DFT results

splitting of Si3H8* into SiH3SiH2* and SiH3* on the silicon-terminated (10-12) face of TaSi2 already carrying 15.7 adsorbed fluorine atoms per square nanometer, in-plane cell area 1.53 nm²
functional: rev-vdW-DF2
remark: this method missed its lab check on clean surfaces' barriers; the layer has a lower arrangement that the search missed; the surface itself rearranges; counts from the reactant's rearranged layer; the search may have missed a lower arrangement of the layer; may include a further rebuilding of the surface; no saddle, and the path may rise further
energy of the proposed path's top relative to the gas-phase reactant: 2.14 eV

the reaction N2O* → NO* + N* on Mo(110) precovered with 10.7 O per nm², 1.12 nm² cell
functional: optB88-vdW//rev-vdW-DF2
remark: the same calculation in rev-vdW-DF2 missed its lab check on clean surfaces' barriers; the layer has a lower arrangement that the search missed; the barrier may be far too high, as the path may not begin at the reactant's lowest pose; the layer rearranges into a higher form than its reference, and a lower one may exist; the barrier may be far too high, as the top wasn't joined to the reactant; no saddle, as the path falls straight to the products
energy of the proposed path's top relative to the gas-phase reactant: -0.99 eV

bond scission in Ir(CH2CHCH2)3* to give Ir(CH2CHCH2)2* and CH2CHCH2* on Ir(111) with a pre-existing CO adlayer of density 5.6 nm⁻², in-plane cell area 1.61 nm²
functional: RPBE//rev-vdW-DF2
remark: the barrier may be too high, as the path starts above the reactants' lowest state; any barrier to entering the layer is left out; no saddle was found on the path
energy of the proposed path's top relative to the gas-phase reactant: 1.53 eV

elementary step AlH3(N(CH3)3)(ads) → AlH3(ads) + N(CH3)3(ads) on Ru(0001) bearing an Al precoverage of 13.8 nm⁻², in-plane cell area 1.02 nm²
functional: optB88-vdW//rev-vdW-DF2
remark: the same calculation in rev-vdW-DF2 missed its lab check on clean surfaces' barriers; the surface itself rearranges; no saddle, as the path falls straight to the products
energy of the proposed path's top relative to the gas-phase reactant: -0.65 eV

the reaction Si3H8* → SiH3SiH2* + SiH3* on Si-terminated tetragonal WSi2(112) precovered with 9.6 CO per nm², 1.24 nm² cell
functional: optB88-vdW//rev-vdW-DF2
remark: the same calculation in rev-vdW-DF2 missed its lab check on clean surfaces' barriers; the layer has a lower arrangement that the search missed; the surface itself rearranges; counts from the reactant's rearranged layer; the search may have missed a lower arrangement of the layer; may include a further rebuilding of the surface; the layer is metastable; a lower path may have been missed; no saddle, and the path may rise further
energy of the proposed path's top relative to the gas-phase reactant: 2.20 eV

AlH(CH3)2* → Al(CH3)2* + H* on Co-precovered Al/Co-terminated CoAl(110) (17.6 Co/nm²), in-plane cell area 0.91 nm²
functional: RPBE//rev-vdW-DF2
remark: may include the slab's own magnetism; no saddle, as the path falls straight to the products; a reactant or product has no intact minimum; further bonds break past the saddle
energy of the proposed path's top relative to the gas-phase reactant: -0.15 eV

reaction Ru(CO)4* → Ru(CO)3* + CO* on Ru/Si-terminated CsCl-type RuSi(110) precovered with 6.2 CH3 per nm², in-plane cell area 0.97 nm²
functional: rev-vdW-DF2
remark: this method missed its lab check on clean surfaces' barriers; the surface itself rearranges; the layer rearranges into a higher form than its reference, and a lower one may exist; no saddle, as the path falls straight to the products; the top lies below the separated reactants or products
energy of the proposed path's top relative to the gas-phase reactant: -2.58 eV